initially clean AlN(10-10) after adsorption of 6.5 F atoms per nm² (0.93 nm² cell) was studied in r²SCAN+rVV10 (remark: a rebuilt layer, which a real surface needn't reach; from a provisional projection), where its average ICOHP of the F-Al bonds for added F coordinated to 1 Al equals -7.46 eV and its ICOBI-derived mean bond order of F–Al bonds formed by added F having 1 Al in the first coordination shell equals 0.60.
Within PBEsol + Boltzmann transport, bcc Mo(100) with an ordered adlayer of one H atom per primitive surface cell (primitive surface cell) (remark: the same calculation in r2SCAN missed its lab check; the bare face reconstructs in a wider cell; the layer's order was imposed; the layer has no moiré or disorder to scatter from) is found to have a 1 - p (0 for a specular surface) of 0.778 and a slope of film resistivity versus inverse thickness per surface, thick-film limit of 9.53 μΩ cm nm.
Interstitial Sc in diamond cubic Si (Fd-3m) (charge +2, spin 1/2, about C3v symmetry, nucleus: Si with 4 Si at 2.33 to 2.35 Å, 4.82 Å from the atom with the most spin) was studied in r²SCAN on HSE06 geometries, where its net unpaired spin inside the atomic Voronoi polyhedron equals 0.001 electrons.
Within optB88-vdW//rev-vdW-DF2, the reaction cyclo[C(CH2CH3)(SiI3)CHCHCHCH]* → (EtCp)* + SiI3* on Si-terminated NiSi2(111) (remark: not checked against measurements) is found to have a ΔEr (each adsorbed species calculated separately) of -1.19 eV.
An O interstitial (O_i) in ZnGaInO4 (P2/m) (Ga and Zn ordered in rows, charge +1, spin 1/2, about Cs symmetry, nucleus: In with 6 O at 2.12 to 2.31 Å, 2.31 Å from the atom with the most spin) was studied in HSE06 (remark: the state is in doubt), where its indium-115 quadrupole coupling constant eQV_zz/h equals 196 MHz, its EFG asymmetry parameter η equals 0.29, its net unpaired spin inside the atomic Voronoi polyhedron equals -0.001 electrons, its spin-up minus spin-down s occupation in the atom's PAW sphere equals -0.001 electrons and its p-orbital spin population in the atom's PAW sphere equals -0.002 electrons.
Within r²SCAN on r²SCAN+rVV10 geometries, the reaction Ti-O + H2O → Ti-OH + H-O of one molecule with one Ti-O bond in a-TiO2 (at one 1.82 Å bond picked for a low product, with the attacked Ti bonded to 5 O, and the leaving O to 2 Ti at an angle of 146° to the bond) (remark: barely checked against measurements; a learned potential made the glass; other bonds change too; probably about 0.2 eV too low, to judge by coupled cluster on molecules; the search is unsure in glasses with a metal; the attacked bond doesn't fully break) is found to have a transition state energy ETS (referenced to the free gas and pristine glass) of 0.87 eV and a transition-state energy above the molecule's lowest state beside the bond of 0.36 eV.
Mn-doped Ir Σ5 (310)[001] symmetric tilt grain boundary (fcc) (substituting for Ir 2.3 Å from the boundary plane, one solute atom per 0.94 nm²) was studied in r²SCAN (remark: this method missed its lab check), where its energy of the segregated solute minus that of the solute on a substitutional site in bulk Ir equals 0.01 eV.
gaseous MnCl(CO)4 (name: tetracarbonylchloromanganese) was studied in binary-encounter-Bethe (BEB) theory on Hartree-Fock orbitals with an ωB97M-V threshold (remark: not checked against measurements; its ionization threshold is unsure; Hartree-Fock's electronic state may differ from DFT's), where its total ionisation cross section σ_ion for 10 eV electrons equals 0.128 Å², its total ionisation cross section σ_ion for 12 eV electrons equals 0.506 Å², its total ionisation cross section σ_ion for 15 eV electrons equals 1.59 Å², its total ionisation cross section σ_ion for 20 eV electrons equals 3.70 Å², its total ionisation cross section σ_ion for 30 eV electrons equals 8.53 Å² and its total ionisation cross section σ_ion for 50 eV electrons equals 13.5 Å².